When the (112̄0) surface plane of A-type Y₂O₃ [#164] (film 7.3 angstroms in thickness) is calculated with MACE-MPA-0 (machine-learned potential), the surface energy is 1.35 J/m2. In experiments on Y2O3 (cubic, Ia-3), the mean surface energy is 1.66 J/m² (surface enthalpy).